Calculated properties

Q: What does r²SCAN+rVV10 give for Y8As3PSe3 (R-3m) (remark: metallic, and in good metals electrons carry most of the heat)?
A: The bulk modulus divided by modulus of rigidity is 1.58, the longitudinal sound velocity is 5.18 km s⁻¹, the shear-wave speed c_s is 3.04 km s⁻¹, the mean sound speed is 3.36 km s⁻¹, the Debye temperature T_D is 342 K and the κ_min is 0.73 W/m-K.

Q: What does r²SCAN+rVV10 give for GaSeF (Pnnm)?
A: The bulk modulus divided by modulus of rigidity is 1.57, the longitudinal sound velocity is 3.67 km s⁻¹, the shear-wave speed c_s is 2.15 km s⁻¹, the mean sound speed is 2.39 km s⁻¹, the Debye temperature T_D is 266 K and the κ_min is 0.62 W/m-K.

Q: What does DFT (r2SCAN) give for HoCuPb (P63mc) (remark: metallic, and in good metals electrons carry most of the heat)?
A: The bulk modulus divided by modulus of rigidity is 1.52, the longitudinal sound velocity is 3.69 km s⁻¹, the shear-wave speed c_s is 2.18 km s⁻¹, the mean sound speed is 2.42 km s⁻¹, the Debye temperature T_D is 257 K and the κ_min is 0.57 W/m-K.

Task: estimate the DFT (r2SCAN) result for AlZn4La2Ge3 (P-4m2) (remark: metallic, and in good metals electrons carry most of the heat).
Answer: bulk modulus divided by modulus of rigidity 1.99, longitudinal sound velocity 4.47 km s⁻¹, shear-wave speed c_s 2.45 km s⁻¹, mean sound speed 2.73 km s⁻¹, Debye temperature T_D 301 K and κ_min 0.72 W/m-K

Task: estimate the DFT (r2SCAN) result for Co3Mg2Si (R-3m) (remark: metallic, and in good metals electrons carry most of the heat).
Answer: bulk modulus divided by modulus of rigidity 1.68, longitudinal sound velocity 6.61 km s⁻¹, shear-wave speed c_s 3.81 km s⁻¹, mean sound speed 4.23 km s⁻¹, Debye temperature T_D 533 K and κ_min 1.4 W/m-K

Task: estimate the DFT (r2SCAN) result for Ba2Pd3AuGe4 (P-4m2) (remark: metallic, and in good metals electrons carry most of the heat).
Answer: bulk modulus divided by modulus of rigidity 2.80, longitudinal sound velocity 3.74 km s⁻¹, shear-wave speed c_s 1.84 km s⁻¹, mean sound speed 2.07 km s⁻¹, Debye temperature T_D 221 K and κ_min 0.53 W/m-K

Q: What does DFT (r2SCAN) give for Au4SrBa5 (C2/m) (remark: metallic, and in good metals electrons carry most of the heat)?
A: The bulk modulus divided by modulus of rigidity is 2.11, the longitudinal sound velocity is 2.30 km s⁻¹, the shear-wave speed c_s is 1.24 km s⁻¹, the mean sound speed is 1.38 km s⁻¹, the Debye temperature T_D is 117 K and the κ_min is 0.22 W/m-K.

Q: What does DFT (r2SCAN) give for AgBaGe (Imm2) (remark: metallic, and in good metals electrons carry most of the heat)?
A: The bulk modulus divided by modulus of rigidity is 1.92, the longitudinal sound velocity is 3.37 km s⁻¹, the shear-wave speed c_s is 1.87 km s⁻¹, the mean sound speed is 2.08 km s⁻¹, the Debye temperature T_D is 208 K and the κ_min is 0.45 W/m-K.